Computed values

* Pb4Zn3SnSe4Te4 [C2/m]: DFT (PBEsol) (remark: doubtful: the cell and its end members may not have kept one structure) energy of mixing from PbSnSeTe and PbZnSeTe in the P2/m structure 22.78 meV/atom
* La2RuN3 [Immm], C atom occupying a N lattice site (CN) (next to 2 Ru), on 1 of 15 sublattice sites: hybrid DFT (HSE06) substitution energy 1.41 eV
* trigonal barium silicide [P-3m1], Ca atom occupying a Ba lattice site (CaBa), doped with 11.1% calcium: DFT (r2SCAN) density of states within about 0.4 eV of the Fermi level 0.264 states/eV per atom
* Zr6In2N [Fm-3m], (111) surface, 20.6 Å film: DFT (PBEsol) density of states within about 0.2 eV of the Fermi level 1.236 states/eV per atom
* CaFeCoC2 [I-4m2]: DFT (r2SCAN) lattice constant a 3.398 Å, lattice constant c 9.960 Å, density 5.167 g/cm³, mean distance to the nearest neighbour 2.103 Å, shortest distance between two atoms 1.902 Å
* Ti24Al8C15P [P3m1]: OFR2 density of states within about 0.4 eV of the Fermi level 0.330 states/eV per atom
* MnFe2Ni3 [Amm2]: hybrid DFT (HSE06) net moment 1.96 μB/atom
* TiAl2 [Cmmm], Na substituting for Ti, 1 in 12: PET-MAD-S 1.6 (machine-learned potential) substitution energy 2.58 eV
* Fe2Co3Pd2 [C2/m]: HISS (remark: doubtful: it relaxed to a cell whose proportions differ from the given one's by over 8%) net moment 1.90 μB/atom
* (1 0 0) RuRh3 surface [I4/mmm], 7.5 Å thick film: DFT (r2SCAN) mean distance to the nearest neighbour 2.595 Å, distance between the film's outermost nuclei 5.624 Å, shortest distance between two atoms 2.569 Å
* B2 PdAl, Ge atom occupying an Al lattice site (GeAl), on 1 of 16 sublattice sites: DFT (r2SCAN) density of states within about 0.4 eV of the Fermi level 0.322 states/eV per atom
* Ir5Co9 [P3m1]: PET-OMat-S (machine-learned potential) bulk modulus 196 GPa
* (11-20) HfZr2NbN4 surface [R3m], 7.9 Å thick film: DFT (r2SCAN) mean distance to the nearest neighbour 2.132 Å, distance between the film's outermost nuclei 6.447 Å, shortest distance between two atoms 2.014 Å
* AuAg3In8 [Pm-3m]: hybrid DFT (HSE06) (remark: doubtful: it includes the strain energy of another functional's geometry) energy of formation -0.09 eV/atom
* Sn3CuO4 [Amm2], sheet, 2 layers: MS-PBEl density of states within about 0.2 eV of the Fermi level 0.166 states/eV per atom
* (1 1 0) Ir3InAl2 surface [P4/mmm], 6.3 Å thick film: hybrid DFT (HSE06) calculated band gap 0.00 eV
* Ga5AlP3As3 [P3m1], Sn atom occupying a Ga lattice site (SnGa) (site 1 of 5), on 1 of 15 sublattice sites: hybrid DFT (HSE06) calculated widest gap near the Fermi level 1.620 eV, calculated gap between filled and empty levels 0.000 eV
* Pd5HgSe [P4/mmm], neutral Hg vacancy (VHg), 28-atom supercell, elemental reference states: DFT (r2SCAN) defect formation energy 2.24 eV
* AlB2 (aluminium diboride), (11-20) thin film, approximately 8 Å thick: WC density of states within about 0.2 eV of the Fermi level 0.191 states/eV per atom
* (10-10) TiPdAl surface [P6_3/mmc], 7.7 Å thick film: DFT (r2SCAN) surface energy 2.04 J/m2
* (10-10) Y3Pd2Zn surface [P-3m1], 8.5 Å thick film: HISS (remark: doubtful: it includes the strain energy of another functional's geometry) surface energy 1.15 J/m2
* Ti8AlS9 [Cc], middle dopant–dopant configuration: PET-OMat-S (machine-learned potential) (remark: doubtful: the cell, or its vacuum, may be too small for this result) interaction energy of the pair (negative for attraction) 0.029 eV
* LiLuSTe [P3m1], (11-20) surface, 10.2 Å film: TASK ionization energy 5.22 eV
* Zr2TaNbNi4Ge8 [I4mm]: DFT (r2SCAN) (remark: doubtful: a missing or small moment may come from starting with too little spin, or none) density of states within about 0.4 eV of the Fermi level 0.606 states/eV per atom
* Mg2Zn3S4Se [I-4m2]: hybrid DFT (HSE06) calculated smallest direct gap 3.472 eV
* MnCr2O8, two-dimensional crystal: DFT (r2SCAN) electron affinity 7.15 eV
* Sr5Al6 [P-6m2], La atom occupying a Sr lattice site (LaSr) (14-fold site), on 1 of 20 sublattice sites: DFT (r2SCAN) substitution energy -0.64 eV
* (0 0 1) WRh3 surface [Pmmn], 4.7 Å thick film: DFT (PBEsol) density of states within about 0.2 eV of the Fermi level 1.477 states/eV per atom
* Ag10Au2AlSn3 [P4mm], middle pair: DFT (r2SCAN) interaction energy of the pair (negative for attraction) 0.110 eV
* (10-10) Ti3Mo3Ge2Si surface [P-62m], 18.1 Å thick film: DFT (r2SCAN) mean distance to the nearest neighbour 2.539 Å, distance between the film's outermost nuclei 16.32 Å, shortest distance between two atoms 2.421 Å
* (0 0 1) YPo surface [Fm-3m], 15.6 Å thick film: hybrid DFT (HSE06) density of states within about 0.2 eV of the Fermi level 0.341 states/eV per atom
* Y2Ga6As3N5 [Amm2]: DFT (r2SCAN) density of states within about 0.4 eV of the Fermi level 0.045 states/eV per atom